Computed values

Task: estimate the r2SCAN meta-GGA result for Tl2Ga3Al3Te10 [R32].
Answer: calculated density 5.40 g/cm³, ΔE vs. competing phases 4 meV per atom and cohesive energy 3.06 eV/atom

Q: What does r2SCAN meta-GGA give for Co$_2$Be$_9$Si (cobalt beryllium silicide) [P$\bar{4}$m2, #115]?
A: The calculated density is 3.90 g/cm³, the ΔE vs. competing phases is -57 meV per atom and the cohesive energy is 4.24 eV/atom.